We ran DFT-HSE06 on a Ge_As center in orthorhombic Cu3AsS2Se2 in Fmm2, No. 42 (1-in-4 replacement) (remark: doubtful: it includes the strain energy of another functional's geometry) and found that its substitution energy is -0.81 eV.
We ran DFT-PBEsol on a Vac_Zr (q = 0) center in trigonal ZrRhAs in P31m, No. 157 (27 atoms/cell) (remark: doubtful: the average over energy may be far from the value at the Fermi level itself, and can even change the other way) and found that its D(E) averaged from about 0.4 eV below to about 0.4 eV above EF is 0.630 states/eV per atom.
We ran DFT-HSE06 on a Ge_C center in hexagonal HfZrCS in P-6m2, No. 187 (1-in-8 replacement) and found that its substitution energy is 2.80 eV.
We ran PET-OMAD-S (machine-learned potential) on monoclinic CdAl4SbAs2PSe in Pm, No. 6 and found that its formation energy from the elements is -0.40 eV/atom.
When a Vac_Cl (q = 0) center (4-fold site) in tetragonal KMgCl3 (potassium magnesium chloride) in P4/mbm, No. 127 (40 atoms/cell) is calculated with r2SCAN+rVV10, the net spin magnetization integrated over the cell is 1 Bohr magnetons and the largest atomic spin magnetic moment is 0.062 Bohr magnetons.
When the (110) surface of Ti3Cu2 in I4/mmm (8.7 Å film) is calculated with HSEsol (remark: doubtful: it includes the strain energy of another functional's geometry), the surface energy is 1.97 J/m2.
When a two-dimensional crystal of monoclinic MnGeCl4 in C2/m, No. 12 (number of layers: 1) is calculated with DFT-HSE06, the ionization potential is 7.39 eV.
When an Y_Sc center (5-fold site) in rhombohedral Sc2Zn2O5 in R3m, No. 160 (1-in-8 replacement) is calculated with DD-RSH-CAM, the calculated widest band gap in the vicinity of the Fermi level is 5.461 eV and the calculated occupied-unoccupied gap is 5.461 eV.
When a two-dimensional crystal of rhombohedral CaI2 (calcium iodide) in R-3m, No. 166 (layer count 4) is calculated with r2SCAN+D3(BJ), the electron affinity is 2.84 eV.
We ran PET-OMAD-S (machine-learned potential) on a Nb_W center in B2 WMo (1-in-16 replacement) and found that its substitution energy is -0.35 eV.
When a Br_Se center in orthorhombic MoSSe in Pnnm, No. 58 (1-in-8 replacement) is calculated with TASK, the net spin magnetization integrated over the cell is 1.014 Bohr magnetons and the largest atomic spin magnetic moment is 0.400 Bohr magnetons.
When a (001) surface slab of RuIr3Co (~10 Å thick, indexed on the ordered crystal's axes, outermost Ir replaced by Ni) is calculated with PBEsol+DMFT, the max. long-lived d moment (PM state) is 0.557 Bohr magnetons, the largest unscreened (instantaneous) d-shell local moment is 1.667 Bohr magnetons and the quasiparticle mass enhancement factor m*/mb is 1.596.